Task: estimate the LDA result for Zr2Ba2SSe5 [Amm2] (remark: doubtful: it includes the strain energy of another functional's geometry).
Answer: formation energy -1.65 eV/atom